Calculated properties

| crystal | symmetry | method | unscreened plasma energy of free electrons [eV] | least unscreened plasma energy over polarisations [eV] | lowest plasmon [eV] | plasmonic quality −ε1/ε2 at 633 nm | sunlight absorbed by an opaque piece [%] | daylight through a 10 nm film [%] |
|---|---|---|---|---|---|---|---|---|
| ScAgGa | Imm2 | r2SCAN meta-GGA | 3.57 | 3.30 | 12.70 | 0.28 | 44 | 34 |